Q: What does GGA-PBEsol give for Pt2CuAu (Fm-3m)?
A: The cell volume per atom is 14.8 A^3/atom.